Calculated properties

| Formula | System | Functional | Remark | Result |
|---|---|---|---|---|
| amorphous HfO2 surface with an OH density of 6.7 nm⁻² | reaction [CHO2]* + HfCp(NMe2)3 → NMe2* + [CHO2]Hf(C5H5)(NMe2)2* (HfCp(NMe2)3 = (cyclopentadienyl)tris(dimethylamido)hafnium) at a full inhibitor layer of HCOOH (bound by HCOOH + OH* → CHO2* + H2O; 6.7 per nm²), less one molecule per cell,, supercell area of 1.19 nm² | HSE06-D3(BJ)//r2SCAN+rVV10 | not checked against measurements; from a constrained structure, not a true saddle; one patch of a glass that a learned potential made; the top may be a constrained point on the way into the layer | E_TS − E(separated reactants) -0.42 eV |
| ZrO2 with an amorphous structure | reaction Zr-O + H2O → Zr-OH + H-O of one molecule with one Zr-O bond, single site chosen for a low-energy product: bond length 1.96 Å, Zr under attack with 6 O neighbors, departing O with 2 Zr neighbors and a bond angle of 146° | r2SCAN+rVV10 | barely checked against measurements; a learned potential made the glass; other bonds change too; probably about 0.2 eV too low, to judge by coupled cluster on molecules; the search is unsure in glasses with a metal; the attacked bond doesn't fully break | barrier height ΔE‡ relative to the infinitely separated molecule and glass -0.28 eV; reaction barrier measured from the molecule's most stable state beside the bond 0.55 eV |
| bare ruthenium(0001) | reaction HfCp(OMe)3 → C8H13HfO3* + H* (by C-H scission; HfCp(OMe)3 = (cyclopentadienyl)trimethoxohafnium) at a full inhibitor layer of butanethiol (bound by BuSH → C4H9S* + ½ H2; 5.7 per nm²), less one molecule per cell,, supercell area of 1.57 nm² | rev-vdW-DF2//r2SCAN+rVV10 | not checked against measurements; an unconfirmed saddle | E_TS − E(separated reactants) 1.03 eV; ΔE‡ (from the adsorbed state) 1.58 eV; E_TS(inhibited) − E_TS(uninhibited), each at its best site 2.87 eV |
| a-Si3N4 surface bearing 4.3 NH2 groups and 4.3 NH groups per nm² | reaction N-H* + HfCp2Cl2 → N-Hf(C5H5)2Cl* + HCl (HfCp2Cl2 = dichlorobis(cyclopentadienyl)hafnium) at a full inhibitor layer of acetylacetone (enol) (bound by Hacac + NH2* → C5H7O2* + NH3; 3.4 per nm²), supercell area of 1.16 nm² | optB88-vdW//r2SCAN+rVV10 | not checked against measurements; from a constrained structure, not a true saddle; its edge-sharing tetrahedra may be unusually reactive; one patch of a glass that a learned potential made; the slab has a lower form | E_TS − E(separated reactants) 8.08 eV; ΔE‡ (from the adsorbed state) 9.03 eV; E_TS(inhibited) − E_TS(uninhibited), each at its best site 8.21 eV |
| bare W(110) | reaction [C4H7O]* + Mo(PhEt)2 → [C4H7O]Mo(PhEt)* + PhEt (Mo(PhEt)2 = bis(ethylbenzene)molybdenum) at a full inhibitor layer of butanal (bound by butanal → C4H7O* + ½ H2; 4.0 per nm²), 1.48 nm² cell | rev-vdW-DF2//r2SCAN+rVV10 | not checked against measurements; a structure isn't fully relaxed; from a constrained structure, not a true saddle | E_TS − E(separated reactants) 1.48 eV; ΔE‡ (from the adsorbed state) 2.15 eV |
| amorphous Ta2O5 with 4.7 OH per nm² | reaction [C2H5O]* + Hf(NMe2)4 → NMe2* + [C2H5O]Hf(NMe2)3 (Hf(NMe2)4 = tetrakis(dimethylamido)hafnium) at a full inhibitor layer of ethanol (bound by EtOH + OH* → C2H5O* + H2O; 4.7 per nm²), 1.27 nm² cell | ωB97M-V//r2SCAN+rVV10 | not checked against measurements; from a constrained structure, not a true saddle; one patch of a glass that a learned potential made; the products lie above the transition state; the slab has a lower form | E_TS − E(separated reactants) -0.77 eV |
| amorphous SiO2 surface with an OH density of 4.1 nm⁻² | reaction O-[C4H12NSi]* + HfCl4 → O-HfCl3* + [C4H12NSi]Cl at a full inhibitor layer of bis(dimethylamino)dimethylsilane (bound by SiMe2(NMe2)2 + H* → SiC4H12N* + C2H7N; 2.1 per nm²), less one molecule per cell,, supercell area of 1.45 nm² | optB88-vdW//r2SCAN+rVV10 | not checked against measurements; one patch of a glass that a learned potential made; the reference layer relaxed to a lower form; the slab has a lower form | E_TS − E(separated reactants) 0.54 eV; ΔE‡ (from the adsorbed state) 1.61 eV; reaction energy with the products still adsorbed, referenced to the separated reactants -0.35 eV; energy of the separated products relative to the separated reactants 0.09 eV |
| bare platinum(111) | reaction HfCl4 → HfCl3* + Cl* at a full inhibitor layer of acetic acid (bound by AcOH → C2H3O2* + ½ H2; 7.2 per nm²), less one molecule per cell,, supercell area of 1.67 nm² | rev-vdW-DF2//r2SCAN+rVV10 | not checked against measurements; an inhibitor lifts off the surface, over an unknown barrier; includes a rearrangement of the surface; the inhibitors move aside, over an unknown barrier | E_TS − E(separated reactants) -0.79 eV; ΔE‡ (from the adsorbed state) -0.04 eV; E_TS(inhibited) − E_TS(uninhibited), each at its best site 0.41 eV |
| amorphous Al2O3 surface with an OH density of 7.2 nm⁻² | reaction [C6H5N]H* + MoO2Cl2 → [C6H5N]MoO2Cl* + HCl at a full inhibitor layer of aniline (bound by aniline + OH* → C6H6N* + H2O; 4.5 per nm²), less one molecule per cell,, supercell area of 1.11 nm² | r2SCAN+rVV10 | not checked against measurements; one patch of a glass that a learned potential made; the slab has a lower form | E_TS − E(separated reactants) 0.11 eV; ΔE‡ (from the adsorbed state) 0.72 eV; reaction energy with the products still adsorbed, referenced to the separated reactants -0.29 eV; energy of the separated products relative to the separated reactants -0.07 eV |
| bare molybdenum(110) | reaction Ru(tmm)(CO)3 → C7H5O3Ru* + H* (by C-H scission; Ru(tmm)(CO)3 = tricarbonyl(trimethylenemethane)ruthenium) at a full inhibitor layer of ethanol (bound by EtOH → C2H5O* + ½ H2; 5.9 per nm²), supercell area of 1.54 nm² | r2SCAN+rVV10 | not checked against measurements; an unconfirmed saddle; the inhibitors move aside, over an unknown barrier | E_TS − E(separated reactants) 0.05 eV; ΔE‡ (from the adsorbed state) 0.54 eV; E_TS(inhibited) − E_TS(uninhibited), each at its best site 5.24 eV |
| bare Cu(111) | reaction C4H10O3P* + H2O → BuPO3H2 + OH* at a full inhibitor layer of butylphosphonic acid (bound by BuPO3H2 → PC4H10O3* + ½ H2; 5.4 per nm²), 1.48 nm² cell | RPBE//r2SCAN+rVV10 | r2SCAN+rVV10 missed its lab check on layers' densities and losses; other bonds change too | E_TS − E(separated reactants) 1.57 eV; reaction energy with the products still adsorbed, referenced to the separated reactants 1.08 eV; energy of the separated products relative to the separated reactants -0.72 eV; energy of desorption of the volatile product -1.80 eV |
| Si27C18O45H54 supercell representing low-k OSG (SiCOH) with 2 terminal methyls per 3 Si | reaction Si-CH3 + H2S → Si-SH + CH4 of one molecule with one Si-CH3 bond, for one 1.83 Å Si–C bond selected for low transition-state energy, attacked Si coordinated by 3 O and 1 C, leaving C by 3 H and 1 Si, at 111°, 111° and 111° to the breaking bond | r2SCAN on r2SCAN+rVV10 geometries | barely checked against measurements; the glass is a bond-switching model; probably about 0.2 eV too low, to judge by coupled cluster on molecules | barrier height ΔE‡ relative to the infinitely separated molecule and glass 2.27 eV; reaction barrier measured from the molecule's most stable state beside the bond 2.18 eV |
| amorphous TiO2 surface with an OH density of 4.1 nm⁻² | reaction [C4H10O3P]H* + HfCl4 → [C4H10O3P]HfCl3* + HCl at a full inhibitor layer of butylphosphonic acid (bound by BuPO3H2 + OH* → PC4H10O3* + H2O; 3.4 per nm²), less one molecule per cell,, supercell area of 1.46 nm² | HSE06-D3(BJ)//r2SCAN+rVV10 | not checked against measurements; an unconfirmed saddle; one patch of a glass that a learned potential made; the reference layer relaxed to a lower form | E_TS − E(separated reactants) -0.76 eV; ΔE‡ (from the adsorbed state) 0.68 eV |
| borophosphosilicate glass with three B and two P to 14 Si (modelled as Si28B6P4O75) | reaction P=O + H2O → P(OH)-OH of one molecule with one P=O bond, lowest found in a search over such bonds | PBE0-D3(BJ) on r2SCAN+rVV10 geometries | barely checked against measurements; the glass is a bond-switching model; probably about 0.2 eV too low, to judge by coupled cluster on molecules; a higher saddle may lie on the way | barrier height ΔE‡ relative to the infinitely separated molecule and glass 0.48 eV |
| clean TiN(100) | reaction Mo(NtBu)2(NMe2)2 → Mo(NtBu)2(NMe2)* + NMe2* (Mo(NtBu)2(NMe2)2 = bis(tert-butylimido)bis(dimethylamido)molybdenum) at a full inhibitor layer of ethanol (bound by EtOH → C2H5O* + ½ H2; 6.7 per nm²), supercell area of 1.78 nm² | rev-vdW-DF2//r2SCAN+rVV10 | not checked against measurements; from a constrained structure, not a true saddle | E_TS − E(separated reactants) 3.70 eV; ΔE‡ (from the adsorbed state) 4.26 eV; E_TS(inhibited) − E_TS(uninhibited), each at its best site 5.88 eV |
| amorphous organosilica (SiCOH) with a quarter of its siloxane linkages replaced by Si-CH2-Si (represented by Si32C16O48H32) | reaction Si-C + H2O → Si-OH + H-C of one molecule with one Si-C bond, one bond chosen for product stability, 1.87 Å long, coordination 2 O + 2 C at the attacked Si and 2 H + 2 Si at the leaving C, angles to the bond at that C 107°, 111°, 116° | r2SCAN on r2SCAN+rVV10 geometries | barely checked against measurements; the glass is a bond-switching model; probably about 0.2 eV too low, to judge by coupled cluster on molecules | barrier height ΔE‡ relative to the infinitely separated molecule and glass 1.88 eV; reaction barrier measured from the molecule's most stable state beside the bond 2.24 eV |
| a-C:H with 36 at.% H (modeled as C96H54) | reaction C=C + HF → C(F)-CH of one molecule with one C=C bond, site-averaged over 3 representative bonds | PBE0-D3(BJ) on r2SCAN+rVV10 geometries | barely checked against measurements; the glass is a bond-switching model; probably about 0.2 eV too low, to judge by coupled cluster on molecules | barrier height ΔE‡ relative to the infinitely separated molecule and glass 2.04 eV; reaction barrier measured from the molecule's most stable state beside the bond 1.91 eV |
| HfSiO4 with an amorphous structure | reaction Hf-O + NH3 → Hf-NH2 + H-O of one molecule with one Hf-O bond, one 1.97 Å bond screened for low saddle-point and product energies, nearest neighbours 6 O for the attacked Hf and 2 Hf for the leaving O, whose bond angle is 107° | rev-vdW-DF2 on r2SCAN+rVV10 geometries | barely checked against measurements; a learned potential made the glass; other bonds change too; probably about 0.2 eV too low, to judge by coupled cluster on molecules; the search is unsure in glasses with a metal; the attacked bond doesn't fully break | barrier height ΔE‡ relative to the infinitely separated molecule and glass 0.28 eV |
| Si4O5N2 with an amorphous structure | reaction Si-O + H2O → Si-OH + H-O of one molecule with one Si-O bond, for a single site chosen for its low-energy product, bond length 1.67 Å, the Si under attack bound to 3 O and 1 N and the departing O to 2 Si at 91° to that bond | PBE0-D3(BJ) on r2SCAN+rVV10 geometries | barely checked against measurements; a learned potential made the glass; probably about 0.2 eV too low, to judge by coupled cluster on molecules; the highest of 3 saddles | barrier height ΔE‡ relative to the infinitely separated molecule and glass 0.51 eV; reaction barrier measured from the molecule's most stable state beside the bond 1.10 eV |
| borosilicate glass with four B to 15 Si (modelled as Si30B8O72) | reaction B-O + H2O → B-OH + H-O of one molecule with one B-O bond, at one 1.37 Å bond picked for a low transition state, with the attacked B bonded to 3 O, and the leaving O to 1 B and 1 Si at an angle of 124° to the bond | r2SCAN+rVV10 | barely checked against measurements; the glass is a bond-switching model; probably about 0.2 eV too low, to judge by coupled cluster on molecules | barrier height ΔE‡ relative to the infinitely separated molecule and glass 0.25 eV; reaction barrier measured from the molecule's most stable state beside the bond 0.83 eV |